Within HSE06 on r²SCAN+rVV10 geometries, Bi_Pb at the 90° head-to-tail (101) DW in tetragonal PbTiO3 (charge +1, defect at (0, 0, 0) of the non-polar parent's cell, one defect per 89 Å² of wall) (remark: not checked against measurements; the periodic cell distorts the wall's potential step; uncorrected for its images' field, which can attract the wall) is found to have a binding energy to the wall (positive if they attract) of 0.093 eV and a size of its energy difference between the two domains of 0.002 eV. Within HSE06 on r²SCAN+rVV10 geometries, Be_Al at the 180° domain wall parallel to (10-10) in hexagonal wurtzite AlN (the zigzag inversion boundary IDB*, charge -1, one defect per 93 Å² of wall) (remark: not checked against measurements; uncorrected for its images' field, which can attract the wall) is found to have a binding energy to the wall (positive if they attract) of 0.157 eV and a size of its energy difference between the two domains of 0.000 eV. lanthanum substituted on the zirconium site at the 180° domain wall on (010) in ferroelectric Pca2_1 ZrO2 (with the tetragonal pattern kept and the polar layers in register, charge -1, defect at (0, 0, 0) of the non-polar parent's cell, one defect per 54 Å² of wall) was studied in PBEsol on r²SCAN+rVV10 geometries (remark: not checked against measurements; the wall slides freely from some places; uncorrected for its images' field, which can attract the wall), where its binding energy to the wall (positive if they attract) equals 0.242 eV. Within HSE06 on r²SCAN+rVV10 geometries, two Sc atoms substituting for Al, paired, at the 180° domain wall on (11-20) in wurtzite AlN (the armchair inversion boundary, charge 0, defect at (0.333, 0.667, 0) and (-0.667, -0.333, 0) of the non-polar parent's cell, one defect per 107 Å² of wall) (remark: not checked against measurements) is found to have a binding energy to the wall (positive if they attract) of 0.036 eV and a size of its energy difference between the two domains of 0.000 eV. Within PBEsol on r²SCAN+rVV10 geometries, Yb_Al at the 180° domain wall parallel to (21-30) in hexagonal wurtzite AlN (an IDB* with a kink every 2½ cells, whose step moves those kinks, charge 0, one defect per 82 Å² of wall) (remark: not checked against measurements) is found to have a binding energy to the wall (positive if they attract) of 0.059 eV and a size of its energy difference between the two domains of 0.000 eV. a vacancy of N at the 180° domain wall on (10-10) in wurtzite AlN (the zigzag inversion boundary IDB*, charge +1, one defect per 185 Å² of wall) was studied in r²SCAN on r²SCAN+rVV10 geometries (remark: not checked against measurements; uncorrected for its images' field, which can attract the wall), where its binding energy to the wall (positive if they attract) equals 0.222 eV and its size of its energy difference between the two domains equals 0.000 eV. the F_O defect at the (11-20) 180° domain wall in R3c LiNbO3 (the Y wall, charge +1, defect at (0.875, 0.25, 0.625) of the non-polar parent's rhombohedral cell, one defect per 82 Å² of wall) was studied in PBEsol on r²SCAN+rVV10 geometries (remark: not checked against measurements; uncorrected for its images' field, which can attract the wall), where its binding energy to the wall (positive if they attract) equals 0.051 eV and its size of its energy difference between the two domains equals 0.001 eV. Within LDA on r²SCAN+rVV10 geometries, Gd in place of Hf at the head-to-tail 90° domain wall on (011) in polar orthorhombic (Pca21) HfO2 (a twin that exchanges b and c, by the operation (a,c,b), charge -1, defect at (0.5, 0.5, 0) of the non-polar parent's cell, one defect per 74 Å² of wall) (remark: not checked against measurements; the two domains differ here, though by symmetry they shouldn't; the periodic cell distorts the wall's potential step; the wall slides freely from some places; uncorrected for its images' field, which can attract the wall) is found to have a binding energy to the wall (positive if they attract) of 0.192 eV.